Simulation summary

formula; case; method; theoretical smallest direct gap [eV]
InGaSeTe; ultrathin sheet, two layers, parallel, Se over a hollow; r2SCAN+rVV10; 1.455
Bi2SSe2; sheet; HSE06+D3(BJ); 1.791